gaseous SnF(hmds)⁻, doublet, anion of: (bis(trimethylsilyl)amido)fluorotin | ωB97X-D3(BJ) | Hirshfeld charge on Sn: 0.01 e | Hirshfeld charge on F: -0.38 e | Hirshfeld charge of the N(SiMe₃)₂ ligand: -0.63 e | Hirshfeld spin on Sn: 0.79 | Hirshfeld spin on F: 0.04 | Hirshfeld spin population on the bis(trimethylsilyl)amido ligand: 0.17
gaseous Sn(hmds)(OH)⁻, doublet, anion of: (bis(trimethylsilyl)amido)(hydroxo)tin | ωB97X-D3(BJ) | Hirshfeld charge on Sn: 0.00 e | Hirshfeld charge of the N(SiMe₃)₂ ligand: -0.65 e | Hirshfeld partial charge of the OH fragment: -0.34 e | Hirshfeld spin on Sn: 0.77 | Hirshfeld spin population on the bis(trimethylsilyl)amido ligand: 0.18 | Hirshfeld ρ$_{s}$(OH ligand): 0.05